crystal  space group  method  result
RaAgAmSe3  Cmcm  r2SCAN+rVV10  n(Ag 4d) per atom summed over filled states 9.8; occupied Ag 4d band center relative to the Fermi level -4.19 eV; n(Am 6d) per atom summed over filled states 2.1; n(Am 5f) per atom summed over filled states 6.5; occupied Am 5f band center relative to the Fermi level -0.78 eV; n(Se 4p) per atom summed over filled states 4.8
BaNa₂P₂O₇  R32, No. 155  DFT-r2SCAN  me* 0.61 m₀